Q: What does r2SCAN+rVV10 give for a free-standing (100) film of 6 cation layers cut from polar orthorhombic (Pca21) ZrO2 (polar axis c, with 2 HCl taken up on each face per 26 Å² cell) (remark: not checked against measurements)?
A: The mean bond length of Cl bound to 1 cation (at the surface) is 2.52 Å, the mean Bader charge of Cl bound to 1 cation (at the surface) is -0.68 e, the mean bond length of Cl bound to 2 cations (at the surface) is 2.68 Å, the mean Bader charge of Cl bound to 2 cations (at the surface) is -0.66 e, the mean bond length of O bound to 3 cations (at the surface) is 2.11 Å and the mean Bader charge of O bound to 3 cations (at the surface) is -1.31 e.